{"compound": "Sn2Te3", "space_group": "R-3m, rhombohedral", "system": "(0001)-plane biaxial strain: +3%, cell clamped out of plane", "method": "DFT (LDA)", "mean density of states in a window of roughly ±0.2 eV centred on E_F [states/eV per atom]": 0.402, "E(ε) − E(0) [meV per atom]": 14.53, "average of the two in-plane principal stresses (tension taken as positive) [GPa]": 2.279}
{"compound": "Zn2SbNi3O8", "space_group": "R-3m, rhombohedral", "method": "PET-OMat-S (machine-learned potential)", "remark": "not the ground state", "single-crystal elastic constant C44 [GPa]": 61.48, "ν_VRH": 0.316, "polycrystalline P-wave velocity [km s⁻¹]": 6.232, "transverse sound velocity v_t of the polycrystalline aggregate [km s⁻¹]": 3.230, "Debye temperature from elastic constants [K]": 482.2}
{"compound": "AgZnGaS3", "space_group": "Cm, monoclinic", "method": "DFT-PBEsol", "E_f [eV/atom]": -0.61}
{"compound": "Lu3O", "space_group": "P63/mcm, hexagonal", "system": "in the unit cell of Sc3O", "method": "SevenNet-0 (machine-learned potential)", "Hill-averaged shear modulus G_H [GPa]": 30.96, "polycrystalline Young's modulus (Hill) [GPa]": 87.55, "single-crystal elastic constant C11 [GPa]": 212.1, "single-crystal elastic constant C12 [GPa]": 103.4, "single-crystal elastic constant C13 [GPa]": 172.4, "single-crystal elastic constant C33 [GPa]": 331.4}
{"compound": "In4SnSb2Se", "space_group": "Aem2, orthorhombic", "method": "DFT-HSE06", "remark": "doubtful: it includes the strain energy of another functional's geometry", "E − E(I-42m ordering) [meV per atom]": 14.64}
{"compound": "BaPbCoGe2", "space_group": "I4mm, tetragonal", "method": "DFT-HSE06", "bulk modulus [GPa]": 71}
{"compound": "Co2Pb5", "space_group": "R-3m, rhombohedral", "method": "DFT-r2SCAN", "single-crystal elastic constant C33 [GPa]": 108.0, "single-crystal elastic constant C44 [GPa]": 38.55, "ν_VRH": 0.347, "polycrystalline P-wave velocity [km s⁻¹]": 2.941, "transverse sound velocity v_t of the polycrystalline aggregate [km s⁻¹]": 1.423, "Debye temperature from elastic constants [K]": 165.4}
{"compound": "MnAl2PbO6", "space_group": "R3, rhombohedral", "method": "DFT-HSE06", "remark": "not the ground state", "bulk modulus [GPa]": 177}